Task: estimate the r2SCAN+rVV10 result for Cl6K2NaTl (P21/c).
Answer: average atomic basin volume of potassium from Bader analysis 21.1 Å3, average atomic basin volume of sodium from Bader analysis 8.9 Å3, average atomic basin volume of thallium from Bader analysis 17.4 Å3 and average atomic basin volume of chlorine from Bader analysis 33.4 Å3

Task: estimate the r2SCAN+rVV10 result for C20H16ClNO (P-1).
Answer: n(N 2p) per atom summed over filled states 3.7, mean energy of the filled nitrogen 2p states measured from the valence band edge -5.54 eV, n(Cl 3p) per atom summed over filled states 5.1 and mean energy of the filled chlorine 3p states measured from the valence band edge -3.70 eV